DFT results

monoclinic TaW2Ge2Si4 (Cm), (010)-oriented surface, 4.6 Å film
functional: PBEsol
electronic density of states near the Fermi level (within about 0.2 eV): 0.589 states/eV per atom

cubic ordered Al0.75Ga0.25As (P-43m), Ga-site Be, 1 in 4
functional: PBEsol
a-axis lattice constant: 5.644 Å
mean dopant–neighbour distance over the 4 closest atoms: 2.276 Å
volume change per atom: -1.730 %

γ-TiCu, (101)-oriented surface, 8.3 Å film
functional: BLYP
electronic density of states near the Fermi level (within about 0.2 eV): 1.077 states/eV per atom

HgTe (mercury telluride), (110) surface slab, about 12 Å thick
functional: SCAN
ionization energy: 4.9 eV

Na3SbS4 (I-43m), (001) surface, 14.2 Å film
functional: HSE06@PBE
calculated bandgap energy: 3.1 eV

InGa4Sb5 (R3m), (11-20) surface, 6.6 Å film
functional: PBE
ionization energy: 4.6 eV

orthorhombic PdNiGeSi (Pmm2)
functional: PBEsol
electronic density of states near the Fermi level (within about 0.4 eV): 0.294 states/eV per atom

monoclinic ordered Sn0.3Ge0.4Si0.3 (Cm), Si-site Al (site 2 of 3), 1 in 9
functional: LAK
remark: doubtful: the k-mesh, or the interpolation on it, may be too coarse
substitution energy: 0.3 eV

half-Heusler AuMnSn, neutral Sn vacancy, 24-atom cell, from the pure elements
functional: BLYP
remark: doubtful: it includes the strain energy of another functional's geometry
ΔE_f: 1.2 eV

LiOsO3 (R-3c)
functional: PBE
ΔH_f: -1.3 eV/atom

orthorhombic zinc monoantimonide, Sb-site Te, 1 in 16
functional: r2SCAN
substitution energy: 0.3 eV

Ga4PAs2Sb (Cm)
functional: PBE
ΔH_f: -0.3 eV/atom

WMoO6 (Pm)
functional: r2SCAN
remark: doubtful
CBM effective mass: 0.86 m₀

TiTaNbC3 (P3m1)
functional: LDA
electronic density of states near the Fermi level (within about 0.4 eV): 0.323 states/eV per atom

trigonal Nb6CN2 (P-3m1)
functional: PBE
electronic density of states near the Fermi level (within about 0.4 eV): 0.423 states/eV per atom

RuRhCoAl3 (Amm2), neutral Rh vacancy, 24-atom cell, from the pure elements
functional: PET-MAD-S 1.6 (machine-learned potential)
ΔE_f: 2.6 eV

RuNiGe2 (P21)
functional: r2SCAN
remark: doubtful
electronic density of states near the Fermi level (within about 0.2 eV): 0.170 states/eV per atom

orthorhombic BaZrTe6 (Amm2), 2D sheet, 2 layers
functional: PBE+D3(BJ)
remark: doubtful
electron work function: 4.4 eV

monoclinic Ta3Ge4Si2 (C2)
functional: r2SCAN
electronic density of states near the Fermi level (within about 0.2 eV): 0.365 states/eV per atom

Al7Ga (Fm-3m)
functional: PBE
electronic density of states near the Fermi level (within about 0.4 eV): 0.405 states/eV per atom
ΔH_mix from the Fm-3m end members Al and Ga: 15.93 meV per atom

orthorhombic ordered Hf0.5Ti0.5Si2 (Amm2), neutral Si vacancy (site 2 of 4), 30-atom cell
functional: PBEsol
average outward relaxation of the first-neighbor shell around the defect: -0.042 Å
largest atomic shift in the host crystal: 0.256 Å

Pd2GeSi (Pmn21), (100) surface, 3.5 Å film
functional: PBEsol
average nearest-neighbor distance: 2.330 Å
film thickness (nucleus to nucleus): 2.382 Å
min. internuclear distance: 2.273 Å

rhombohedral ordered MgTe0.25Se0.75 (R3m), (11-20)-oriented surface, 8.7 Å film
functional: PBEsol
EA: 3.3 eV

wurtzite AlAs (P63mc), (10-10) surface, 10.4 Å film
functional: PBEsol+D3(BJ)
remark: doubtful: it includes the strain energy of another functional's geometry
surface formation energy: 1.0 J/m²